DFT results

## Al₆Ag₃Ni (No. 58)
r2SCAN results
absorptive part of the interband relative permittivity at 0.5 eV: 69
absorptive part of the interband relative permittivity at 0.75 eV: 46
absorptive part of the interband relative permittivity at 1 eV: 40
absorptive part of the interband relative permittivity at 1.25 eV: 41
absorptive part of the interband relative permittivity at 1.5 eV: 36
absorptive part of the interband relative permittivity at 2 eV: 31